Simulation summary

At the ωB97M-V//PBE0-D3(BJ) level, the gas-phase reaction [V(OH)4]2 → 2 V(OH)4 (remark: not checked against measurements; a ground state's spin is unsure) shows a ΔH_298K of dissociation of 91.3 kJ/mol, a free energy change ΔG for the reaction at 298 K, 1 bar of 30 kJ/mol, a free energy change ΔG for the reaction at 500 K, 1 bar of -13 kJ/mol and a free energy change ΔG for the reaction at 700 K, 1 bar of -57 kJ/mol.
According to CCSD(T)//PBE0-D3(BJ), the gas-phase reaction [AlMe2(NMe2)]2 → 2 AlMe2(NMe2) (remark: not checked against measurements) has a ΔH_298K of dissociation of 231.5 kJ/mol.
According to ωB97M-V//PBE0-D3(BJ), the gas-phase reaction [Al(NEtMe)3]2 → 2 Al(NEtMe)3 (remark: not checked against measurements) has a ΔH_298K of dissociation of 214.7 kJ/mol, a free energy change ΔG for the reaction at 298 K, 1 bar of 138 kJ/mol, a free energy change ΔG for the reaction at 500 K, 1 bar of 87 kJ/mol and a free energy change ΔG for the reaction at 700 K, 1 bar of 38 kJ/mol.
At the r2SCAN-D4//PBE0-D3(BJ) level, the gas-phase reaction [ZnCl(OtBu)]2 → 2 ZnCl(OtBu) (remark: not checked against measurements) shows a ΔH_298K of dissociation of 193.7 kJ/mol.
At the r2SCAN-D4//PBE0-D3(BJ) level, the gas-phase reaction [ScPh3]2 → 2 ScPh3 (remark: not checked against measurements) shows a ΔH_298K of dissociation of 259.7 kJ/mol.
At the r2SCAN-D4//PBE0-D3(BJ) level, the gas-phase reaction [La(SiMe3)3]2 → 2 La(SiMe3)3 (remark: not checked against measurements) shows a ΔH_298K of dissociation of 327.8 kJ/mol.
At the CCSD(T)//PBE0-D3(BJ) level, the gas-phase reaction [AlH2(OH)]2 → 2 AlH2(OH) (remark: not checked against measurements) shows a ΔH_298K of dissociation of 234.1 kJ/mol.
According to rev-vdW-DF2//PBE0-D3(BJ), the gas-phase reaction Mo2Cl10 → 2 MoCl5 (remark: not checked against measurements; a ground state's spin is unsure) has a dissociation enthalpy (T = 298 K) of 49.0 kJ/mol.
According to ωB97M-V//PBE0-D3(BJ), the gas-phase reaction [ZrI4]2 → 2 ZrI4 (remark: not checked against measurements) has a ΔH_298K of dissociation of 45.1 kJ/mol, a free energy change ΔG for the reaction at 298 K, 1 bar of -3 kJ/mol, a free energy change ΔG for the reaction at 500 K, 1 bar of -40 kJ/mol and a free energy change ΔG for the reaction at 700 K, 1 bar of -76 kJ/mol.
According to r2SCAN-D4//PBE0-D3(BJ), the gas-phase reaction [Ti(NHMe)4]2 → 2 Ti(NHMe)4 (remark: not checked against measurements) has a ΔH_298K of dissociation of 101.2 kJ/mol.
At the CCSD(T)//PBE0-D3(BJ) level, the gas-phase reaction [InH2(NEt2)]2 → 2 InH2(NEt2) (remark: not checked against measurements) shows a ΔH_298K of dissociation of 211.1 kJ/mol.
According to CCSD(T)//PBE0-D3(BJ), the gas-phase reaction [GeBr2]2 → 2 GeBr2 (remark: not checked against measurements) has a ΔH_298K of dissociation of 76.0 kJ/mol.
At the PBE0-D3(BJ) level, the gas-phase reaction [V(OEt)4]2 → 2 V(OEt)4 (remark: not checked against measurements; a ground state's spin is unsure) shows a ΔH_298K of dissociation of 106.6 kJ/mol and a reaction entropy at a temperature of 298 K and a pressure of 1 bar of 257 J/(mol K).
At the ωB97M(2)//PBE0-D3(BJ) level, the gas-phase reaction [Zn(vinyl)Cl]2 → 2 Zn(vinyl)Cl (remark: not checked against measurements) shows a ΔH_298K of dissociation of 72.9 kJ/mol.
At the ωB97M-V//PBE0-D3(BJ) level, the gas-phase reaction [SnF4]2 → 2 SnF4 shows a ΔH_298K of dissociation of 75.1 kJ/mol, a free energy change ΔG for the reaction at 298 K, 1 bar of 29 kJ/mol, a free energy change ΔG for the reaction at 500 K, 1 bar of -4 kJ/mol and a free energy change ΔG for the reaction at 700 K, 1 bar of -38 kJ/mol.
According to r2SCAN-D4//PBE0-D3(BJ), the gas-phase reaction Nb2Br10 → 2 NbBr5 (remark: not checked against measurements) has a dissociation enthalpy (T = 298 K) of 38.1 kJ/mol.